Calculated properties

Calculations on Mn2FeNi3 intermetallic (space group Pmmm, no. 47) with GGA-PBEsol (remark: doubtful) yield a net magnetization of 1.06 μB per atom.
Calculations on Li4CoAuIn2 intermetallic (space group R3m, no. 160) with GGA-PBE yield a net magnetization of 0.08 μB per atom.
Calculations on the chromium silver telluride Cr2AgTe4 (space group Fd-3m, no. 227) (+1% biaxial strain in the (001) plane, other dimensions held) with vdW-DF-cx yield a net magnetization of 0.78 μB per atom.
With GGA-PBE, we obtain for Fe2Mo (space group P63/mmc) (remark: doubtful) a net magnetization of 0.39 μB per atom.
With r²SCAN, we obtain for double perovskite La2MnFeO6 (space group P2_1/c, no. 14) a net magnetization of 0.00 μB per atom.
Calculations on titanium difluoride (space group Fm-3m, no. 225) with GGA-PBEsol yield a net magnetization of 0.67 μB per atom.
Calculations on LiMoPO5 (space group Pnma, no. 62) (+0.5% biaxial strain in the (100) plane) with LDA yield a net magnetization of 0.20 μB per atom.
With LDA, we obtain for sodium chromium disulfide (space group R-3m, no. 166) (on the lattice of NaCrSe2) a net magnetization of 0.75 μB per atom.
With GGA-PBE, we obtain for the magnesium iron oxide MgFeO2 (space group R-3m, no. 166) (-1.6% biaxial strain in the (0001) plane) a net magnetization of 1.00 μB per atom.
With GGA-PBEsol, we obtain for the iron manganese arsenide FeMnAs (space group P4_2/nmc, no. 137) (on the lattice of LiMnAs) a net magnetization of 0.93 μB per atom.
With GGA-PBEsol, we obtain for HfVO4 (space group Pmmn) (at 8 GPa) a net magnetization of 0.17 μB per atom.
With GGA-PBE, we obtain for NiAs-type CrAs (space group P63/mmc) a net magnetization of 1.25 μB per atom. Measurements on CrAs (zincblende, F-43m) find a saturation moment per atom of 1.5 μB (film, 300 K, epitaxial on GaAs(001), field in plane, SQUID magnetometry).